DFT results

| Formula | Symmetry | Case | Theory | dNN(W–Si) at q = +1 [angstrom] | dNN(W–Si) at q = 0 [angstrom] |
|---|---|---|---|---|---|
| diamond cubic Si | Fd-3m | interstitial W | HSE | 2.40 | 2.41 |